Calculated properties

LDA run on CoPt2Ni (space group Pmmm, orthorhombic), (001) in-plane biaxial strain of -3% finished: DOS near EF (about ±0.2 eV) = 1.361 states/eV per atom, average vF = 2.904 10⁵ m/s, electron spin polarization in an energy window around EF = -24.55 %, maximum atom-resolved spin moment = 1.680 μB
rSCAN run on W3Mo5 (space group Cmm2, orthorhombic) finished: DOS near EF (about ±0.2 eV) = 0.549 states/eV per atom
GGA-PBEsol run on HFeO2 (space group Pmn21), +1.6% biaxial strain in the (001) plane finished: DOS near EF (about ±0.2 eV) = 0.486 states/eV per atom, electron spin polarization in an energy window around EF = -99.42 %, maximum atom-resolved spin moment = 0.912 μB, E(ε) − E(0) = 3.970 meV atom⁻¹, direction-averaged in-plane stress σip (positive for tension) = 5.942 GPa [lab value: unstrained HFeO2 (goethite, Pnma): ordered moment 3.8 μB (for Fe)]
optB88-vdW run on bismuth-IV, (001) in-plane biaxial strain of -0.5% finished: DOS near EF (about ±0.2 eV) = 0.557 states/eV per atom